Simulation summary

With HSE06, we obtain for Cs<sub>3</sub>Cr<sub>2</sub>Br<sub>7</sub> [I4/mmm, #139] a max abs(m) in Cr atomic spheres of 3.61 Bohr magnetons.